Simulation summary

Task: estimate the r²SCAN + spin-orbit coupling result for electrons as charge carriers in ordered AgInTe0.5S1.5 in C2, #5 (remark: The undoped crystal's own electrons and holes change the coefficient by 10 μV/K or more up to 10¹⁸ per cm³ at 900 K, and the second set's often at heavier doping and lower temperature too. Those values hang on the gap, and on giving electrons and holes the same relaxation time. r2SCAN usually makes a gap too narrow. HSE06 gives these bands a gap of 1.29 eV).
Answer: Seebeck coefficient S at T = 600 K and doping concentration 1e+18 cm⁻³ -320 μV K⁻¹, Seebeck coefficient S at T = 600 K and doping concentration 1e+19 cm⁻³ -145 μV K⁻¹ and Seebeck coefficient S at T = 600 K and doping concentration 1e+20 cm⁻³ -49 μV K⁻¹

Q: What does HSE06 + spin-orbit coupling give for p-type conduction in LiRh2Si2 in P4/mbm, #127?
A: The Seebeck coefficient S at T = 600 K and doping concentration 1e+18 cm⁻³ is 2 μV K⁻¹, the Seebeck coefficient S at T = 600 K and doping concentration 1e+19 cm⁻³ is 2 μV K⁻¹, the Seebeck coefficient S at T = 600 K and doping concentration 1e+20 cm⁻³ is 2 μV K⁻¹ and the Seebeck coefficient S at T = 600 K and doping concentration 1e+21 cm⁻³ is 4 μV K⁻¹.

Q: What does HSE06 + spin-orbit coupling give for electrons as charge carriers in WC-type tantalum mononitride?
A: The Seebeck coefficient S at T = 600 K and doping concentration 1e+18 cm⁻³ is 28 μV K⁻¹, the Seebeck coefficient S at T = 600 K and doping concentration 1e+19 cm⁻³ is 13 μV K⁻¹, the Seebeck coefficient S at T = 600 K and doping concentration 1e+20 cm⁻³ is -92 μV K⁻¹ and the Seebeck coefficient S at T = 600 K and doping concentration 1e+21 cm⁻³ is -75 μV K⁻¹.

Q: What does HSE06 + spin-orbit coupling give for holes in La6Ge3S14 in P3?
A: The Seebeck coefficient S at T = 600 K and doping concentration 1e+18 cm⁻³ is 652 μV K⁻¹, the Seebeck coefficient S at T = 600 K and doping concentration 1e+19 cm⁻³ is 453 μV K⁻¹, the Seebeck coefficient S at T = 600 K and doping concentration 1e+20 cm⁻³ is 253 μV K⁻¹ and the Seebeck coefficient S at T = 600 K and doping concentration 1e+21 cm⁻³ is 38 μV K⁻¹.

Task: estimate the r²SCAN + spin-orbit coupling result for electrons as charge carriers in Y2MgPtO6 in P21/c, #14.
Answer: Seebeck coefficient S at T = 600 K and doping concentration 1e+18 cm⁻³ -771 μV K⁻¹, Seebeck coefficient S at T = 600 K and doping concentration 1e+19 cm⁻³ -573 μV K⁻¹, Seebeck coefficient S at T = 600 K and doping concentration 1e+20 cm⁻³ -375 μV K⁻¹ and Seebeck coefficient S at T = 600 K and doping concentration 1e+21 cm⁻³ -183 μV K⁻¹

Task: estimate the r²SCAN + spin-orbit coupling result for p-type conduction in copper(I) azide in I41/amd, #141 (remark: The undoped crystal's own electrons and holes change the coefficient by 10 μV/K or more up to 10¹⁸ per cm³ at 900 K, and the second set's often at heavier doping and lower temperature too. Those values hang on the gap, and on giving electrons and holes the same relaxation time. r2SCAN usually makes a gap too narrow. HSE06 gives these bands a gap of 2.03 eV).
Answer: Seebeck coefficient S at T = 600 K and doping concentration 1e+18 cm⁻³ 641 μV K⁻¹, Seebeck coefficient S at T = 600 K and doping concentration 1e+19 cm⁻³ 443 μV K⁻¹, Seebeck coefficient S at T = 600 K and doping concentration 1e+20 cm⁻³ 254 μV K⁻¹ and Seebeck coefficient S at T = 600 K and doping concentration 1e+21 cm⁻³ 116 μV K⁻¹

Task: estimate the HSE06 + spin-orbit coupling result for p-type conduction in calcium hydride bromide in P4/nmm, #129.
Answer: Seebeck coefficient S at T = 600 K and doping concentration 1e+18 cm⁻³ 690 μV K⁻¹, Seebeck coefficient S at T = 600 K and doping concentration 1e+19 cm⁻³ 493 μV K⁻¹, Seebeck coefficient S at T = 600 K and doping concentration 1e+20 cm⁻³ 304 μV K⁻¹ and Seebeck coefficient S at T = 600 K and doping concentration 1e+21 cm⁻³ 166 μV K⁻¹

Task: estimate the r²SCAN + spin-orbit coupling result for electrons in CuAl3As2Se2 in P-4m2.
Answer: Seebeck coefficient S at T = 600 K and doping concentration 1e+18 cm⁻³ -586 μV K⁻¹, Seebeck coefficient S at T = 600 K and doping concentration 1e+19 cm⁻³ -388 μV K⁻¹, Seebeck coefficient S at T = 600 K and doping concentration 1e+20 cm⁻³ -199 μV K⁻¹ and Seebeck coefficient S at T = 600 K and doping concentration 1e+21 cm⁻³ -68 μV K⁻¹

Q: What does HSE06 + spin-orbit coupling give for p-type conduction in CuSnSbSe3 in P21/m, #11?
A: The Seebeck coefficient S at T = 600 K and doping concentration 1e+18 cm⁻³ is 544 μV K⁻¹, the Seebeck coefficient S at T = 600 K and doping concentration 1e+19 cm⁻³ is 389 μV K⁻¹, the Seebeck coefficient S at T = 600 K and doping concentration 1e+20 cm⁻³ is 201 μV K⁻¹ and the Seebeck coefficient S at T = 600 K and doping concentration 1e+21 cm⁻³ is 71 μV K⁻¹.

Q: What does r²SCAN + spin-orbit coupling give for electrons as charge carriers in ordered Hf0.875Zr0.125O2 in P-1, #2?
A: The Seebeck coefficient S at T = 600 K and doping concentration 1e+18 cm⁻³ is -675 μV K⁻¹, the Seebeck coefficient S at T = 600 K and doping concentration 1e+19 cm⁻³ is -477 μV K⁻¹, the Seebeck coefficient S at T = 600 K and doping concentration 1e+20 cm⁻³ is -281 μV K⁻¹ and the Seebeck coefficient S at T = 600 K and doping concentration 1e+21 cm⁻³ is -99 μV K⁻¹.

Q: What does HSE06 + spin-orbit coupling give for p-type conduction in BaZnCr2O8 in R-3, #148?
A: The Seebeck coefficient S at T = 600 K and doping concentration 1e+18 cm⁻³ is 828 μV K⁻¹, the Seebeck coefficient S at T = 600 K and doping concentration 1e+19 cm⁻³ is 629 μV K⁻¹, the Seebeck coefficient S at T = 600 K and doping concentration 1e+20 cm⁻³ is 431 μV K⁻¹ and the Seebeck coefficient S at T = 600 K and doping concentration 1e+21 cm⁻³ is 231 μV K⁻¹.

Task: estimate the r²SCAN + spin-orbit coupling result for holes in Ge4SeS3 in P-1 (remark: The undoped crystal's own electrons and holes change the coefficient by 10 μV/K or more up to 10¹⁸ per cm³ at 900 K, and the second set's often at heavier doping and lower temperature too. Those values hang on the gap, and on giving electrons and holes the same relaxation time. r2SCAN usually makes a gap too narrow. HSE06 gives these bands a gap of 1.60 eV).
Answer: Seebeck coefficient S at T = 600 K and doping concentration 1e+18 cm⁻³ 634 μV K⁻¹, Seebeck coefficient S at T = 600 K and doping concentration 1e+19 cm⁻³ 437 μV K⁻¹, Seebeck coefficient S at T = 600 K and doping concentration 1e+20 cm⁻³ 250 μV K⁻¹ and Seebeck coefficient S at T = 600 K and doping concentration 1e+21 cm⁻³ 110 μV K⁻¹

Q: What does r²SCAN + spin-orbit coupling give for p-type conduction in InSbSe in Pm, #6 (remark: The undoped crystal's own electrons and holes change the coefficient by 10 μV/K or more up to 10¹⁸ per cm³ at 900 K, and the second set's often at heavier doping and lower temperature too. Those values hang on the gap, and on giving electrons and holes the same relaxation time. r2SCAN usually makes a gap too narrow. HSE06 gives these bands a gap of 1.30 eV)?
A: The Seebeck coefficient S at T = 600 K and doping concentration 1e+18 cm⁻³ is 568 μV K⁻¹, the Seebeck coefficient S at T = 600 K and doping concentration 1e+19 cm⁻³ is 370 μV K⁻¹, the Seebeck coefficient S at T = 600 K and doping concentration 1e+20 cm⁻³ is 182 μV K⁻¹ and the Seebeck coefficient S at T = 600 K and doping concentration 1e+21 cm⁻³ is 49 μV K⁻¹.

Q: What does HSE06 + spin-orbit coupling give for electrons as charge carriers in CaBi2O4 in Imma, #74?
A: The Seebeck coefficient S at T = 600 K and doping concentration 1e+18 cm⁻³ is -653 μV K⁻¹, the Seebeck coefficient S at T = 600 K and doping concentration 1e+19 cm⁻³ is -455 μV K⁻¹, the Seebeck coefficient S at T = 600 K and doping concentration 1e+20 cm⁻³ is -263 μV K⁻¹ and the Seebeck coefficient S at T = 600 K and doping concentration 1e+21 cm⁻³ is -98 μV K⁻¹.

Task: estimate the r²SCAN + spin-orbit coupling result for electrons as charge carriers in BaSc2Si3O10 in P21/m, #11 (remark: The electrons are so heavy that they may hop rather than move in bands, which the calculation assumes).
Answer: Seebeck coefficient S at T = 600 K and doping concentration 1e+18 cm⁻³ -852 μV K⁻¹, Seebeck coefficient S at T = 600 K and doping concentration 1e+19 cm⁻³ -654 μV K⁻¹, Seebeck coefficient S at T = 600 K and doping concentration 1e+20 cm⁻³ -455 μV K⁻¹ and Seebeck coefficient S at T = 600 K and doping concentration 1e+21 cm⁻³ -256 μV K⁻¹

Q: What does r²SCAN + spin-orbit coupling give for holes in Ba3CaTi2O8 in P-3m1?
A: The Seebeck coefficient S at T = 600 K and doping concentration 1e+18 cm⁻³ is 841 μV K⁻¹, the Seebeck coefficient S at T = 600 K and doping concentration 1e+19 cm⁻³ is 642 μV K⁻¹, the Seebeck coefficient S at T = 600 K and doping concentration 1e+20 cm⁻³ is 444 μV K⁻¹ and the Seebeck coefficient S at T = 600 K and doping concentration 1e+21 cm⁻³ is 245 μV K⁻¹.